DFT results

r2SCAN gives Ba3FeO4 in P63/m an anisotropy field μ0H_a (r2SCAN) of -6.3 T, a dimensionless magnetic hardness from the r²SCAN meta-GGA of 0.00, a theoretical (BH)_max (r²SCAN) of 0 kJ/m³ and a magnetization μ_0M (r2SCAN) of 0.30 T.

r2SCAN predicts that CrWF6 in R3 has an anisotropy field μ0H_a (r2SCAN) of 95.1 T, a dimensionless magnetic hardness from the r²SCAN meta-GGA of 8.75, a theoretical (BH)_max (r²SCAN) of 77 kJ/m³ and a magnetization μ_0M (r2SCAN) of 0.62 T.

r2SCAN gives TaMnNi2 in I-4m2 an anisotropy field μ0H_a (r2SCAN) of 14.9 T, a dimensionless magnetic hardness from the r²SCAN meta-GGA of 3.13, a theoretical (BH)_max (r²SCAN) of 115 kJ/m³ and a magnetization μ_0M (r2SCAN) of 0.76 T.